Pt₂CrTiO₆ (Pm) / r2SCAN+U / ρ 8.99 g/cm³ / decomposition energy (negative if stable) 42 meV per atom / density of states at the Fermi energy 0.10 per eV per atom
BiSnF₅ (P2₁/c) / r2SCAN+rVV10 / ρ 6.71 g/cm³ / decomposition energy (negative if stable) 26 meV per atom / crystal binding energy relative to isolated atoms 4.04 eV per atom
CaPd₂O₂(SeO₄) (Pnma) / r2SCAN / ρ 4.92 g/cm³ / decomposition energy (negative if stable) 226 meV per atom / crystal binding energy relative to isolated atoms 4.08 eV per atom
HfTi₂O₅ (Cmcm) / r2SCAN+U / ρ 5.76 g/cm³ / decomposition energy (negative if stable) 26 meV per atom
Zr₂IrSn (Amm2) / r2SCAN / ρ 9.79 g/cm³ / decomposition energy (negative if stable) 117 meV per atom / crystal binding energy relative to isolated atoms 6.13 eV per atom / density of states at the Fermi energy 0.60 per eV per atom
LaMnF₆ (P2₁/c) / r2SCAN+U / ρ 4.73 g/cm³ / decomposition energy (negative if stable) 25 meV per atom
In₂AlAsP₂ (P1) / r2SCAN+rVV10 / ρ 4.46 g/cm³ / decomposition energy (negative if stable) 19 meV per atom / crystal binding energy relative to isolated atoms 3.66 eV per atom
BaMnCuAsTe (P4/nmm) / r2SCAN+rVV10 / ρ 6.30 g/cm³ / decomposition energy (negative if stable) 124 meV per atom / crystal binding energy relative to isolated atoms 3.98 eV per atom
Al₂NbVTe₆ (P-1) / r2SCAN+rVV10 / ρ 5.56 g/cm³ / decomposition energy (negative if stable) 60 meV per atom / crystal binding energy relative to isolated atoms 3.92 eV per atom / density of states at the Fermi energy 0.30 per eV per atom
GaVO3 (R3c) / r2SCAN+U / ρ 5.61 g/cm³ / decomposition energy (negative if stable) 48 meV per atom
BiGaO₂ (P1) / r2SCAN+rVV10 / ρ 8.34 g/cm³ / decomposition energy (negative if stable) 72 meV per atom / crystal binding energy relative to isolated atoms 4.38 eV per atom / density of states at the Fermi energy 0.07 per eV per atom
MgCo2O3 (Cmcm) / r2SCAN+U / ρ 5.51 g/cm³ / decomposition energy (negative if stable) -1 meV per atom
BiNb2O7 (P1) / r2SCAN+rVV10 / ρ 5.66 g/cm³ / decomposition energy (negative if stable) 128 meV per atom / crystal binding energy relative to isolated atoms 5.92 eV per atom
Hf₇B₂ (P-6m2), nonmagnetic calculation / r2SCAN / ρ 12.87 g/cm³ / crystal binding energy relative to isolated atoms 6.66 eV per atom / density of states at the Fermi energy 0.493 per eV per atom
Sr2Lu2O5 (Pbam) / r2SCAN / ρ 7.46 g/cm³ / decomposition energy (negative if stable) 59 meV per atom / crystal binding energy relative to isolated atoms 6.37 eV per atom
Cr₂O(PO₄) (C2/c) / r2SCAN+U / ρ 3.99 g/cm³ / decomposition energy (negative if stable) 40 meV per atom
Ba3Zn3N4 (C2/m) / r2SCAN / ρ 4.86 g/cm³ / decomposition energy (negative if stable) 182 meV per atom / crystal binding energy relative to isolated atoms 3.33 eV per atom
HgBe4Se5 (Cmc21) / r2SCAN+rVV10 / ρ 5.52 g/cm³ / decomposition energy (negative if stable) 42 meV per atom / crystal binding energy relative to isolated atoms 3.74 eV per atom
Ga₂TiO₂ (P2/c) / r2SCAN / ρ 5.22 g/cm³ / decomposition energy (negative if stable) 70 meV per atom / crystal binding energy relative to isolated atoms 5.13 eV per atom / density of states at the Fermi energy 0.27 per eV per atom
SnSb₂Se₃S (Pnma) / r2SCAN+rVV10 / ρ 5.85 g/cm³ / decomposition energy (negative if stable) 51 meV per atom / crystal binding energy relative to isolated atoms 3.20 eV per atom
NbWFe₄ (P6₃mc) / r2SCAN / ρ 10.36 g/cm³ / decomposition energy (negative if stable) 82 meV per atom / crystal binding energy relative to isolated atoms 5.45 eV per atom / density of states at the Fermi energy 0.61 per eV per atom
MgInSi (P2₁/c) / r2SCAN / ρ 4.20 g/cm³ / decomposition energy (negative if stable) 65 meV per atom / crystal binding energy relative to isolated atoms 2.97 eV per atom / density of states at the Fermi energy 0.27 per eV per atom
IrPtInSb (Pmn2₁) / r2SCAN / ρ 13.01 g/cm³ / decomposition energy (negative if stable) 81 meV per atom / crystal binding energy relative to isolated atoms 4.83 eV per atom / density of states at the Fermi energy 0.35 per eV per atom
Mg₂NbN₃ (Cmme) / r2SCAN / ρ 3.92 g/cm³ / decomposition energy (negative if stable) 58 meV per atom / crystal binding energy relative to isolated atoms 5.22 eV per atom
YTa₃N₆ (P2₁/m) / r2SCAN / ρ 9.11 g/cm³ / decomposition energy (negative if stable) -4 meV per atom / crystal binding energy relative to isolated atoms 7.11 eV per atom
RhZrTe₄ (C2/m) / r2SCAN+rVV10 / ρ 7.12 g/cm³ / decomposition energy (negative if stable) 25 meV per atom / crystal binding energy relative to isolated atoms 4.38 eV per atom / density of states at the Fermi energy 0.28 per eV per atom
BaCuFeO₃ (P4/nmm) / r2SCAN+U / ρ 5.95 g/cm³ / decomposition energy (negative if stable) 42 meV per atom
FeRu (Pm-3m), nonmagnetic calculation / r2SCAN / ρ 10.83 g/cm³ / crystal binding energy relative to isolated atoms 4.67 eV per atom / density of states at the Fermi energy 2.89 per eV per atom
SrTiNb₂N₅ (P2₁/m) / r2SCAN+rVV10 / ρ 5.50 g/cm³ / decomposition energy (negative if stable) -22 meV per atom / crystal binding energy relative to isolated atoms 6.38 eV per atom / density of states at the Fermi energy 0.10 per eV per atom
MnFeIn2O6 (Pmmn) / r2SCAN+U / ρ 6.18 g/cm³ / decomposition energy (negative if stable) 5 meV per atom
hexagonal mercury oxide (P3₁21) / r2SCAN+rVV10 / ρ 11.21 g/cm³ / crystal binding energy relative to isolated atoms 2.24 eV per atom [experiment: density = 11.14 g/cm³ (trigonal); HgO (rhombic, Pnma): cohesive energy = 2.0619 eV per atom (0 K)]
ScF3 (P6/mmm) / r2SCAN / ρ 2.37 g/cm³ / decomposition energy (negative if stable) 9 meV per atom / crystal binding energy relative to isolated atoms 5.91 eV per atom [experiment: ScF3 (Pm-3m): cohesive energy = 5.86 eV per atom (heats of formation); ScF3 (rhombohedral): density = 2.5 g/cm³]